{"formula": "bare TiN(100)", "case": "ordered monolayer of the thiol C7H8S (R-SH → RS* + ½ H2, R = benzyl), 3.74 molecules per nm², 1 per cell", "xc": "rev-vdW-DF2", "remark": "this kind of calculation missed its lab check; such tilts were far too large", "tilt of the tails from the surface normal [degrees]": 48}
{"formula": "(111) face of bare iridium", "case": "ordered monolayer of the sulfonic acid C12H26O3S (R-SO3H → RSO3* + ½ H2, R = dodecyl), coverage 3.93 molecules nm⁻², 1 per surface cell", "xc": "rev-vdW-DF2", "remark": "this kind of calculation missed its lab check; such tilts were far too large", "tilt of the tails from the surface normal [degrees]": 45}
{"formula": "(111) face of bare platinum", "case": "ordered monolayer of the phosphonic acid C6H7O3P (R-PO(OH)2 → RPO3H* + ½ H2, R = phenyl), coverage 3.75 molecules nm⁻², 1 per surface cell", "xc": "rev-vdW-DF2", "remark": "this kind of calculation missed its lab check; such tilts were far too large", "tilt of the tails from the surface normal [degrees]": 35}
{"formula": "uncoated rutile-phase TiO2(110)", "case": "ordered monolayer of the phosphonic acid C10H6F17O3P (R-PO(OH)2 → RPO3H* + H*, R = 1H,1H,2H,2H-perfluorodecyl, H* on a surface anion), coverage 2.61 molecules nm⁻², 1 per surface cell", "xc": "rev-vdW-DF2", "remark": "this kind of calculation missed its lab check; sensitive to the slab's thickness; such tilts were far too large", "tilt of the tails from the surface normal [degrees]": 51}